{"formula": "alpha-quartz SiO2", "sg": "P3221", "case": "As on Si's site next to a vacancy of O, in its lowest form at each charge", "xc": "HSEsol", "remark": "not checked against measurements", "relaxation volume ΔV_rel of the 0 charge state [Å³]": -3.5}
{"formula": "the gas-phase dissociation HCOOH⁺ → HOCH⁺ + O", "case": "parent molecule: formic acid", "xc": "ωB97M-V//ωB97X-D3(BJ)", "remark": "not checked against measurements", "dissociation energy D_0 [eV]": 5.24}
{"formula": "bare Mo(110) surface", "case": "ordered monolayer of the phosphonic acid C12H27O3P (R-PO(OH)2 → RPO3* + H2, R = dodecyl), 3.58 molecules per nm², 1 per cell", "xc": "rev-vdW-DF2", "remark": "this kind of calculation missed its lab check; such tilts were far too large", "cant angle of the chains from the surface normal [°]": 50}
{"formula": "ZnInGaO4", "sg": "R3m", "case": "Co on In's site, ordered model, neutral, 1e20 defects/cm³, averaged over directions", "xc": "r2SCAN + T-matrix and Boltzmann transport", "remark": "this method missed its lab check; the real, disordered material conducts heat much less well", "κL (300 K, boundary MFP 20 nm) [W m⁻¹ K⁻¹]": 5.37, "κL (300 K, boundary MFP 100 nm) [W m⁻¹ K⁻¹]": 9.52, "κL (300 K, boundary MFP 1000 nm) [W m⁻¹ K⁻¹]": 16.2}
{"formula": "6-atom Ir cluster on the bare AlN(10-10) surface", "case": "lowest flat-lying form", "xc": "r2SCAN+rVV10", "remark": "the flat form isn't level", "minimum Ir–Ir distance within the cluster [Å]": 2.35, "nearest-neighbor distance to a surface N atom [Å]": 1.99, "Bader net charge on the supported cluster (positive = electron-deficient) [e]": -1.56, "Hirshfeld-partitioned net spin moment on the supported cluster [Bohr magnetons]": 1.8, "cluster adhesion energy referenced to the unrelaxed gas-phase cluster in its supported shape (positive means bound) [eV]": 11.65}
{"formula": "hafnium dioxide (HfO2)", "sg": "No. 14", "case": "baddeleyite structure, axes a < b < c, β = 100°, in biaxial tension in (010), equal strains in the plane, free along its normal", "xc": "HSE06 on r2SCAN geometries", "remark": "past the first instability in r2SCAN; on a coarse k-mesh that may miss the band edges", "band-gap energy at the highest point of the r2SCAN stress–strain curve [eV]": 6.01}
{"formula": "hydroxylated m-ZrO2(-111) slab carrying 4.5 bridging OH per nm²", "case": "reaction O-H* + Ru(EtCp)(NC4H4) → O-Ru(NC4H4)* + EtCpH (Ru(EtCp)(NC4H4) = (ethylcyclopentadienyl)(pyrrolyl)ruthenium), 1.33 nm² cell, gas at 10 Pa", "xc": "transition-state theory on ωB97M-V//r2SCAN+rVV10", "remark": "r2SCAN+rVV10 missed its lab check on sticking probabilities; a higher saddle may lie on the way; with estimated vibrations", "base-10 logarithm of the unimolecular rate constant from the adsorbed state in s⁻¹ at 250 °C": -10.1}
{"formula": "α-aluminium oxide", "sg": "No. 167", "case": "P incorporated on the O sublattice, charge +1", "xc": "r2SCAN", "Bader partial charge q on one oxygen atom lying 1.8 Å from the defect center [e]": -1.57, "Bader partial charge q on one aluminum atom lying 2.1 Å from the defect center [e]": 2.46, "Al Bader charge averaged over 2 atoms located 2.2 Å from the center of the defect [e]": 2.46, "Bader partial charge q on one aluminum atom lying 2.3 Å from the defect center [e]": 2.48, "Bader partial charge q on one oxygen atom lying 2.6 Å from the defect center [e]": -1.66, "O Bader charge averaged over 3 atoms located 2.7 Å from the center of the defect [e]": -1.66}
{"formula": "CHC adsorbed on Si-terminated ZrSi2(021) (axes c < a < b)", "xc": "r2SCAN+rVV10//rev-vdW-DF2", "remark": "the same calculation in rev-vdW-DF2 missed its lab check", "ΔEf [CH4(g)/H2(g) reference] [eV]": 3.03}
{"formula": "Si(100)-(2×1):F with one F per dimer atom", "case": "etch step (*O)(*Si)(*SiF)SiF + HF(g) → (*O)(*SiF)SiF2 + *SiH (HF breaking the Si-Si back bond; O inserted in one of its back bonds), 1.18 nm² cell", "xc": "HSE06-D3(BJ)//r2SCAN+rVV10 with a ωB97M-V cluster correction", "remark": "r2SCAN+rVV10 missed its lab check on barriers", "E_act (adsorbed reactants → TS) [eV]": 1.65, "saddle-point energy relative to the separated-reactant asymptote [eV]": 1.26, "back-reaction barrier [eV]": 2.73}
{"formula": "isolated neutral Zr–Zr diatomic system", "case": "lowest electronic state found, head-on collision, by centre-of-mass energy", "xc": "scalar-relativistic PBE0", "remark": "not checked against measurements", "minimum interatomic separation R_min in a collision at 1000 eV [Å]": 0.652, "minimum interatomic separation R_min in a collision at 3000 eV [Å]": 0.4659}
{"formula": "interstitial H near the interface of GeO2 on Ge(001)", "case": "3.7 Å into the amorphous GeO2 from interface 1, bonded to 1 O at charge +1, bonded to 1 O at charge -1", "xc": "HSE06", "remark": "one site in one model; one charge is only metastable; the H stays a proton, with its electrons on the stack's own atoms; this method missed its lab check", "E(0/-1) − EV, with EV of Ge [eV]": 0.71, "EC − Et (0/-1, Ge) [eV]": -0.05, "(0/-1) charge transition level above the VBM of amorphous GeO2 [eV]": 4.16, "(0/-1) charge transition level below the CBM of amorphous GeO2 [eV]": 1.03}